Computed values

Q: What does r²SCAN give for a (10-10) slab of HfZr2CN2 (P-3m1) (8.4 Å film) (remark: doubtful: it includes the strain energy of another functional's geometry)?
A: The specific surface energy is 2.82 J m⁻².

Q: What does HSE06@PBE give for Al3PAs2 (I-4m2)?
A: The calculated bandgap energy is 2.12 eV.

Task: estimate the vdW-DF-cx result for LaYO2H2 (P4/nmm).
Answer: electron effective mass 0.79 m_e

Task: estimate the PW91 result for a (11-20) slab of FeCoNi (P3m1) (5.0 Å film) (remark: doubtful: it includes the strain energy of another functional's geometry).
Answer: specific surface energy 2.52 J m⁻²